DFT results

Meep, on r2SCAN with the gap of HSE06 gives CaLaAgSe₃ in Pnma (gap: HSE06, wavelength: 254, period: 100, width: 30, height: 150) an extinction ratio of the wire-grid polariser at a wavelength of 254 nm of 52.6 dB and a wire-grid transmittance T at λ = 254 nm of 43 %.